First-principles data

Crystal & System & Functional & Remark & Result \\
\hline
amorphous In-Zn mixed oxide with a molar In-to-Zn ratio of 1:1 & In atom (bonded to 5 O at 2.07 to 2.28 Å), melt-quench model no. 7, without defects & HSE06 on r2SCAN geometries & such values missed their lab check, which had only other elements; a learned potential made the glass; the sign means little, as η is near 1 & quadrupole coupling constant C_Q of ¹¹⁵In 173 MHz \\
amorphous In-Ga mixed oxide with a molar In-to-Ga ratio of 1:1 & In atom (with a share of the trapped electrons; neighbours O at 2.04, 2.17, 2.22 and 2.44 Å; nearest metal Ga at 2.79 Å; 1.78 Å from the defect) at an O vacancy with one H 4.3 Å away (charge -1; as H on metal; the missing O was bonded to 1 In and 2 Ga; the metals nearest to the vacant site are Ga at 1.6 Å, Ga at 1.7 Å, In at 1.8 Å, Ga at 2.7 Å and Ga at 4.2 Å) & r²SCAN & such values missed their lab check, which had only other elements; a learned potential made the glass; metals trap two of the electrons, and in HSE06 such forms are almost never as stable as charge +1 & quadrupole coupling constant C_Q of ¹¹⁵In 230 MHz; EFG asymmetry parameter η 0.56 \\
amorphous In-Zn mixed oxide with a molar In-to-Zn ratio of 5:1 & In atom (bonded to 5 O at 2.10 to 2.36 Å), melt-quench model no. 6, without defects & HSE06 on r2SCAN geometries & such values missed their lab check, which had only other elements; a learned potential made the glass & quadrupole coupling constant C_Q of ¹¹⁵In -220 MHz \\
amorphous 3:1:2 indium-gallium-zinc oxide & In atom (bonded to 6 O; 3.05 Å from the defect) at an O vacancy with one H 3.6 Å away (charge -1; as H on metal; the missing O was bonded to 3 In and 1 Ga; the metals nearest to the vacant site are Zn at 1.5 Å, Ga at 1.6 Å, In at 2.5 Å, Zn at 2.8 Å and Zn at 3.5 Å) & LAK on r2SCAN geometries & such values missed their lab check, which had only other elements; a learned potential made the glass; it may ionize in a larger cell; metals trap two of the electrons, and in HSE06 such forms are almost never as stable as charge +1 & quadrupole coupling constant C_Q of ¹¹⁵In 261 MHz \\